1. AlBiO<sub>3</sub> (space group P4mm): PBEsol+D3(BJ) average high-frequency dielectric constant 5.744, zero-frequency electronic refractive index (directional average) 2.397, birefringence n<sub>∥</sub> − n<sub>⊥</sub> relative to the optic axis -0.342